DFT results

LDA gives Pb2HgZn2Te5 (space group #160) (in the Cd2HgZn2Te5 lattice) (remark: doubtful: the gap is so narrow that the bands may be crossed or inverted) a computed band gap of 0.09 eV.
r²SCAN+D3(BJ) gives C6H6Se6 (space group #14) (in the C6H6S6 lattice) a computed band gap of 1.86 eV.
HSE06 gives Pb3Mg3SSe5 (space group #156) (strained +1.5% in shear between [0001] and [1-100]) a computed band gap of 0.95 eV.
HSE06 gives Li2CaMgBr6 (space group R3) (on the lattice of Li2CaMgCl6) a computed band gap of 6.07 eV.
PBEsol predicts that cadmium bromide (space group #122) has a computed band gap of 2.56 eV. In the lab, CdBr2 (R-3m) shows a band gap of 4.47 eV.
GLLB-SC predicts that carbon diselenide (space group #136) (under 6 GPa pressure) has a computed band gap of 1.44 eV.
HSE06 gives magnesium pyrophosphate (space group #14) a computed band gap of 7.53 eV.
TM gives La2CuIrAs2O2 (space group #115) (biaxially strained by -4.5% in the (001) plane) a computed band gap of 0.00 eV.